DFT results

formula & symmetry & case & functional & magnetic moment per atom [μ_B/atom] \\
\hline
RuCo5 & P2/m & +0.5% uniaxial strain along [010] & revPBE & 1.44 \\
Fe3CoNi2 & C2/m & - & DFT-PBEsol & 1.76 \\